According to GGA-PBEsol, cubic intermetallic TiNiZnIn in F-43m has a C44 of 69.82 GPa, a Drude plasma energy ħω_p averaged over directions of 4.141 eV, a ⟨ρλ⟩ (orientational average) of 12.70 10⁻¹⁶ Ω m², a Poisson's ratio (Voigt–Reuss–Hill average) of 0.367, a longitudinal wave velocity of the polycrystalline aggregate of 4.839 km/s and an aggregate shear-wave velocity VS of 2.221 km/s.
At the r²SCAN level, Ga2SSe2 in Imm2 shows a heat of formation of -0.73 eV/atom.
At the HSE level, tetragonal Sr2NbO4 (strontium niobium oxide) in I4/mmm (remark: without LO-TO splitting) shows a top zone-centre optical mode of 611 1/cm.
At the rVV10 level, TiRe3S6Te2 in P3m1 shows an average DOS within approximately ±0.4 eV of the Fermi level of 0.699 states/eV per atom, a spin polarization near the Fermi level of 3.38 % and a largest on-site spin moment of 0.121 μB.
At the r2SCAN+rVV10 level, InAlSe2 in C2/c shows a heat of formation of -0.79 eV/atom.
Experimentally, Zn3N2 (cubic D5_3 type, Ia-3) has a formation enthalpy of -22.2 kJ/mol (298 K). According to PET-MAD-S 1.6 (machine-learned potential), Zn3N2 in C2/m has a heat of formation of 0.03 eV/atom.
According to PET-OMat-S (machine-learned potential), rhombohedral BaHfSb2 (barium hafnium antimonide) in R-3m has a K0 of 49 GPa.
According to DFT-LDA, ZrTiGe in P-62m has a volume per atom of 17.2 Å³ per atom.